DFT results

compound	system	functional	remark	bond dissociation energy at 0 K [eV]
gas-phase dissociation Ir(PMe3) → Ir + PMe3	-	B2GP-PLYP-D3(BJ)//ωB97X-D3(BJ)	not checked against measurements; includes a large, rough spin-orbit shift	3.02
dissociation of gaseous GeH2(OH) into GeH2 and OH	-	ωB97M-V//ωB97X-D3(BJ)	not checked against measurements	3.08
gas-phase dissociation MeOH → CH2OH + H	parent molecule: methanol	r2SCAN-D4//ωB97X-D3(BJ)	not checked against measurements	3.85
gas-phase dissociation Zn(tBu)2 → Zn(tBu) + tBu	-	B2GP-PLYP-D3(BJ)//ωB97X-D3(BJ)	not checked against measurements	2.36
gas-phase dissociation AcOtBu → (CH3)3COCO + CH3	parent molecule: tert-butyl acetate	PBE0-D3(BJ)//ωB97X-D3(BJ)	not checked against measurements	3.85
reaction TiHCl(g) → TiH(g) + Cl(g)	-	ωB97M-V//ωB97X-D3(BJ)	not checked against measurements	4.91
separation of gas-phase W(NH3) into neutral W and NH3 fragments	-	B2GP-PLYP-D3(BJ)//ωB97X-D3(BJ)	not checked against measurements; a ground state's spin is unsure	1.20
gas-phase dissociation SnCpMe3 → SnCpMe2 + CH3	-	PBE0-D3(BJ)//ωB97X-D3(BJ)	not checked against measurements	2.80